Computed values

| Formula | Space group | Method | Atomic volume [Å^3/atom] |
|---|---|---|---|
| IrCu2Al3 | Fmm2 | revPBE | 14.3 |